When Cu3Ga in Fm-3m is calculated with mBEEF, the density of states within about 0.2 eV of the Fermi level is 0.257 states/eV per atom and the mean Fermi velocity is 12.23 10⁵ m/s.